First-principles data

Q: What does hybrid DFT (HSE06) give for Ge8 S1 Se1 Sn4 Te10 in Cm (remark: doubtful: it includes the strain energy of another functional's geometry)?
A: The ΔE_mix vs. P3m1 Ge4Sn2SeTe5 and P3m1 Ge4Sn2STe5 is -0.166 meV/atom.